Computed values

monoclinic PtIBrCl [C2, no. 5]
functional: r2SCAN
mean I–neighbor distance (2 nearest neighbors): 2.722 angstrom
mean Cl–neighbor distance (2 nearest neighbors): 2.640 angstrom

monoclinic PtI₂Br [C2/c, no. 15]
functional: r2SCAN
mean I–neighbor distance (2 nearest neighbors): 2.812 angstrom
mean Br–neighbor distance (2 nearest neighbors): 2.480 angstrom

monoclinic ThPbI₅Br [Cc, no. 9]
functional: r2SCAN
mean I–neighbor distance (2 nearest neighbors): 3.156 angstrom
mean Br–neighbor distance (2 nearest neighbors): 2.995 angstrom

orthorhombic Br₄I₃Cl [Imm2, no. 44]
functional: r2SCAN+D3(BJ)
mean I–neighbor distance (2 nearest neighbors): 2.703 angstrom

monoclinic ThPbI₂Br₄ [Cc, no. 9]
functional: r2SCAN
mean I–neighbor distance (2 nearest neighbors): 3.136 angstrom
mean Br–neighbor distance (2 nearest neighbors): 2.963 angstrom

monoclinic Ti₂Br₄ICl [Pm, no. 6]
functional: r2SCAN+D3(BJ)
mean I–neighbor distance (2 nearest neighbors): 2.809 angstrom
mean Cl–neighbor distance (2 nearest neighbors): 2.376 angstrom

Zr4N4At3I [Fmm2]
functional: HSE06+D3
mean I–neighbor distance (2 nearest neighbors): 2.964 angstrom

triclinic RbCdInIBr₅ [P1, no. 1]
functional: r2SCAN
mean I–neighbor distance (2 nearest neighbors): 2.937 angstrom